Within HSE06 on r2SCAN geometries, an O atom (of a hydroxyl; neighbours Ga at 1.98 Å (which has 5 O), In at 2.03 Å (4 O); H at 0.990 Å; 0.99 Å from the defect) at interstitial H (charge +1; as a hydroxyl; nearest metals In at 2.4 Å, Ga at 2.4 Å, Ga at 2.5 Å, In at 2.6 Å and In at 3.8 Å) in a-In-Ga-O (cation ratio In:Ga = 1:1) (remark: such values missed their lab check; a learned potential made the glass) is found to have an electric quadrupole coupling constant C_Q of the O-17 nucleus of 6.80 MHz and an EFG asymmetry parameter η of 0.27.